Calculated properties

Sc2RuCo (space group P4/mmm) was studied in GGA-PBEsol, where its single-crystal elastic constant C13 equals 90.53 GPa, its single-crystal elastic constant C33 equals 248.7 GPa, its single-crystal elastic constant C44 equals 53.86 GPa, its νH equals 0.305, its polycrystalline longitudinal sound velocity equals 5.807 km s⁻¹ and its transverse elastic wave velocity in the polycrystal equals 3.073 km s⁻¹.